We ran PBE on Ge2HfNbSi2 (space group C2) and found that its formation energy per atom is -0.43 eV/atom.